Calculated properties

1. amorphous InGaZnO_x (In/Ga/Zn molar ratio 1/4/1), Ga atom (bonded to 5 O; 3.90 Å from the defect) at an O vacancy (charge 0; the missing O was bonded to 1 In and 2 Ga; nearest metals Ga at 1.3 Å, Ga at 1.7 Å, In at 2.5 Å, Ga at 3.1 Å and Ga at 3.4 Å): LAK on r²SCAN geometries (remark: such values missed their lab check; a learned potential made the glass) ⁷¹Ga quadrupole coupling constant (C_Q) 8.0 MHz
2. InGaZnO<sub>4</sub> in the amorphous phase, Ga atom (bonded to 4 O; 3.84 Å from the defect) at an O vacancy holding one H (charge +1; as H on metal; the missing O was bonded to 1 Ga and 2 Zn; nearest metals Zn at 1.8 Å, Zn at 2.6 Å, Ga at 3.5 Å, Zn at 3.6 Å and Zn at 3.6 Å): r²SCAN (remark: such values missed their lab check; a learned potential made the glass; includes a lasting rearrangement of the glass) ⁷¹Ga quadrupole coupling constant (C_Q) -15.6 MHz, electric field gradient asymmetry parameter 0.54